DFT results

crystal & symmetry & case & functional & volume [Å³ per atom] \\
\hline
SbRh₃ & Pm-3m & +1.2% equibiaxial strain in (001) & SCAN & 15.2 \\
Zn₂CdMgTe₄ & Cm & - & r2SCAN meta-GGA & 31.4 \\